Computed values

Fe on Ga's site next to a vacancy of N in wurtzite GaN in P63mc (in its lowest form at each charge) was studied in hybrid DFT (HSE06) (remark: not checked against measurements), where its relaxation volume ΔV_rel of the 0 charge state equals -1.7 Å3, its biaxial strain coefficient of the formation energy, (001) plane, tensile strain positive, charge state q = 0 equals 12 meV/% and its ∂E_form/∂ε for [100] uniaxial loading with free lateral relaxation, tensile strain positive, charge 0 equals 4 meV/%.

Within hybrid DFT (HSE06), a pair made of a titanium dopant on a hafnium site and an oxygen vacancy defect (TiHf–VO) in hafnon (hafnium silicate) (ground-state configuration in each charge state) (remark: not checked against measurements) is found to have a relaxation volume in charge state +1 with the Fermi level at the valence band maximum of 0.0 Å3 and a relaxation volume in charge state +1 with the Fermi level at the conduction band minimum of 3.9 Å3.

Within DFT (r2SCAN), one F atom captured by the N monovacancy in molybdenum mononitride (MoN) in No. 62 (F coordinated by 6 Mo and 2 N) (remark: rough, from a coarse k-mesh) is found to have a V_rel of 5.0 Å3.

Within DFT-PBEsol, an iron dopant on a zirconium site (FeZr) in rock salt zirconium nitride in No. 225 (remark: not checked against measurements) is found to have a V_rel of -3.4 Å3, an on-site magnetic moment of the solute of 3.0 μ_B, a ΔM_tot (defective minus pristine cell) of 3.1 μ_B, a dE_f/dε for biaxial strain in the (001) plane, tension positive of 93 meV/% and a dE_f/dε (uniaxial stress ∥ [100], tensile ε > 0) of 39 meV/%.

Te on As's site next to a vacancy of Ga in zinc-blende GaAs in F-43m (in its lowest form at each charge) was studied in hybrid DFT (HSE06) (remark: the spin is unsure), where its relaxation volume ΔV_rel of the 0 charge state equals -1.6 Å3, its lowest (most negative or least positive) strain derivative of the formation energy among defect orientations, (001) biaxial tension, q = 0 equals -14 meV/%, its maximum dE_f/dε over defect orientations for biaxial tensile strain in the (001) plane, charge state 0 equals 19 meV/%, its lowest slope of formation energy vs. tensile strain among defect orientations, uniaxial stress along [110], charge 0 equals -26 meV/% and its strain derivative of the defect formation energy for uniaxial stress along [110] (tensile strain positive), charge state 0, maximum over defect orientations equals 18 meV/%.

A germanium interstitial defect (Geᵢ) in c-boron arsenide (most stable configuration on the diffusion path) was studied in DFT (r2SCAN) (remark: not checked against measurements), where its relaxation volume ΔV_rel of the 0 charge state equals 31.3 Å3.

An argon interstitial defect (Arᵢ) in Ti₂AlC in No. 194 (lowest-energy site, Ar coordinated by 2 Ti and 3 Al, host Al pushed off lattice sites) was studied in DFT (r2SCAN) (remark: rough, from a coarse k-mesh), where its V_rel equals 14.2 Å3.

B on Al's site near Al on Ru's site in ruthenium aluminide (RuAl) in No. 221 was studied in DFT (r2SCAN), where its ΔV_rel, 216-site supercell equals -4.1 Å3, its distance from the point-defect atom to the closest ruthenium atom equals 2.17 Å and its Bader charge on the B point-defect atom equals -0.23 e.

Within hybrid DFT (HSE06), a pair made of a silicon antisite on the carbon site and a vanadium dopant on a silicon site in 4H-silicon carbide (ground-state configuration in each charge state) (remark: not checked against measurements) is found to have a relaxation volume ΔV_rel of the 0 charge state of 16.5 Å3, a biaxial strain coefficient of the formation energy, (001) plane, tensile strain positive, charge state q = 0 of -554 meV/%, a lowest slope of formation energy vs. tensile strain among defect orientations, uniaxial stress along [100], charge 0 of -220 meV/% and a strain derivative of the defect formation energy for uniaxial stress along [100] (tensile strain positive), charge state 0, maximum over defect orientations of -218 meV/%.

Within DFT (r2SCAN), a pair made of a hafnium dopant on a silicon site and an oxygen dopant on a nitrogen site (HfSi–ON) in beta-silicon nitride in No. 176 (ground-state configuration in each charge state) (remark: not checked against measurements) is found to have a relaxation volume in charge state +1 with the Fermi level at the valence band maximum of 10.3 Å3, a relaxation volume in charge state +1 with the Fermi level at the conduction band minimum of 12.6 Å3, a change in formation energy per unit tensile biaxial strain in the (001) plane for charge state +1 with the Fermi level at the valence band maximum of -234 meV/%, a lowest slope of formation energy vs. tensile strain among defect orientations, uniaxial stress along [100], charge +1, Fermi level at the valence band maximum of -149 meV/% and an upper limit over orientations of the formation energy vs. tensile strain slope, uniaxial stress along [100], charge +1, Fermi energy at the valence band edge of -4 meV/%.

Within hybrid DFT (HSE06), a palladium interstitial defect (Pdᵢ) in magnesium oxide (MgO) in No. 225 (most stable configuration on the diffusion path) (remark: not checked against measurements) is found to have a relaxation volume in charge state +2 with the Fermi level at the valence band maximum of 31.0 Å3 and a relaxation volume in charge state +2 with the Fermi level at the conduction band minimum of 51.7 Å3.

Within DD-r²SCAN, a pair made of a hafnium dopant on an aluminum site and a silicon dopant on an aluminum site (HfAl–SiAl) in θ-alumina (ground-state configuration in each charge state) (remark: not checked against measurements) is found to have a relaxation volume ΔV_rel of the 0 charge state of 12.9 Å3, a biaxial strain coefficient of the formation energy, (001) plane, tensile strain positive, charge state q = 0 of -114 meV/% and a ∂E_form/∂ε for [100] uniaxial loading with free lateral relaxation, tensile strain positive, charge 0 of 47 meV/%.

Within DD-r²SCAN, a pair made of a germanium dopant on a zirconium site and a niobium dopant on a zirconium site (GeZr–NbZr) in monoclinic zirconia (ground-state configuration in each charge state) (remark: not checked against measurements) is found to have a relaxation volume in charge state -1 with the Fermi level at the valence band maximum of 6.1 Å3, a relaxation volume in charge state -1 with the Fermi level at the conduction band minimum of 5.8 Å3, a change in formation energy per unit tensile biaxial strain in the (001) plane for charge state -1 with the Fermi level at the valence band maximum of -29 meV/% and a dE_f/dε (uniaxial stress ∥ [100], tensile ε > 0, q = -1, EF = E_VBM) of -68 meV/%.

A tellurium divacancy (VTe–VTe) in zinc blende cadmium telluride (ground-state configuration in each charge state) was studied in hybrid DFT (HSE06) (remark: the pair may not be bound; not checked against measurements), where its relaxation volume in charge state +4 with the Fermi level at the valence band maximum equals 87.0 Å3, its relaxation volume in charge state +4 with the Fermi level at the conduction band minimum equals 142.1 Å3, its minimum dE_f/dε over defect orientations for biaxial tensile strain in the (001) plane, q = +4, EF at the VBM equals -155 meV/%, its maximum dE_f/dε over defect orientations for biaxial tensile strain in the (001) plane, q = +4, EF at the VBM equals -143 meV/%, its lowest slope of formation energy vs. tensile strain among defect orientations, uniaxial stress along [110], charge +4, Fermi level at the valence band maximum equals -77 meV/% and its upper limit over orientations of the formation energy vs. tensile strain slope, uniaxial stress along [110], charge +4, Fermi energy at the valence band edge equals -67 meV/%.

Within DFT (r2SCAN), Sn on Si's site near Si on Co's site in cobalt disilicide (CoSi₂) in No. 225 is found to have a ΔV_rel, 192-site supercell of 18.3 Å3, a distance from the point-defect atom to the closest cobalt atom of 2.41 Å and a Bader charge on the Sn point-defect atom of 0.54 e.

A pair made of a magnesium dopant on an aluminum site and an aluminum vacancy defect (MgAl–VAl) in rhombohedral lanthanum aluminate (ground-state configuration in each charge state) was studied in DD-r²SCAN (remark: rough, as the host's stress is far from linear; not checked against measurements), where its relaxation volume in charge state -2 with the Fermi level at the valence band maximum equals 12.7 Å3, its relaxation volume in charge state -2 with the Fermi level at the conduction band minimum equals 15.4 Å3, its change in formation energy per unit tensile biaxial strain in the (001) plane for charge state -2 with the Fermi level at the valence band maximum equals -346 meV/%, its lowest slope of formation energy vs. tensile strain among defect orientations, uniaxial stress along [100], charge -2, Fermi level at the valence band maximum equals -116 meV/% and its upper limit over orientations of the formation energy vs. tensile strain slope, uniaxial stress along [100], charge -2, Fermi energy at the valence band edge equals -43 meV/%.